crystal & space group & method & result \\
\hline
La(SH)2Br & P2_1/m & r²SCAN & average Bader volume per La atom 20.8 Å^3; average Bader volume per H atom 7.6 Å^3; average Bader volume per S atom 25.6 Å^3; average Bader volume per Br atom 35.5 Å^3 \\
C5H13NO & P2_1/c & r²SCAN+rVV10 & average Bader volume per C atom 8.2 Å^3; average Bader volume per H atom 5.6 Å^3; average Bader volume per O atom 19.0 Å^3; average Bader volume per N atom 15.1 Å^3 \\
Ta2Te2Se & C2/m & r²SCAN+rVV10 & average Bader volume per Ta atom 15.7 Å^3; average Bader volume per Te atom 33.6 Å^3; average Bader volume per Se atom 27.5 Å^3 \\
LiCaPaF8 & I-4 & r²SCAN & average Bader volume per Li atom 3.2 Å^3; average Bader volume per Ca atom 11.4 Å^3; average Bader volume per Pa atom 14.3 Å^3; average Bader volume per F atom 15.2 Å^3 \\
La4IrIn3 & P4/mmm & r²SCAN & average Bader volume per La atom 24.4 Å^3; average Bader volume per Ir atom 28.3 Å^3; average Bader volume per In atom 34.8 Å^3 \\
MgCoZn2 & I4/mmm & r²SCAN & average Bader volume per Mg atom 5.3 Å^3; average Bader volume per Co atom 17.2 Å^3; average Bader volume per Zn atom 16.2 Å^3 \\
Rb2LiUS4 & P2/m & r²SCAN+rVV10 & average Bader volume per Rb atom 26.9 Å^3; average Bader volume per Li atom 4.1 Å^3; average Bader volume per U atom 18.7 Å^3; average Bader volume per S atom 32.6 Å^3 \\
Sc3Ni2Zn3 & P-62m & r²SCAN & average Bader volume per Sc atom 11.2 Å^3; average Bader volume per Ni atom 19.1 Å^3; average Bader volume per Zn atom 20.0 Å^3 \\
Pt3ZnB & R-3m & r²SCAN & average Bader volume per Pt atom 17.7 Å^3; average Bader volume per Zn atom 12.4 Å^3; average Bader volume per B atom 5.8 Å^3 \\
Sc2Pd9Te & P4/mmm & r²SCAN & average Bader volume per Sc atom 9.9 Å^3; average Bader volume per Pd atom 17.0 Å^3; average Bader volume per Te atom 19.0 Å^3 \\
La3GeBi & Cmcm & r²SCAN+rVV10 & average Bader volume per La atom 28.2 Å^3; average Bader volume per Ge atom 35.1 Å^3; average Bader volume per Bi atom 45.3 Å^3 \\
Y4Ti3GeO14 & R-3m & r²SCAN & average Bader volume per Y atom 12.1 Å^3; average Bader volume per Ti atom 6.8 Å^3; average Bader volume per Ge atom 6.2 Å^3; average Bader volume per O atom 12.8 Å^3 \\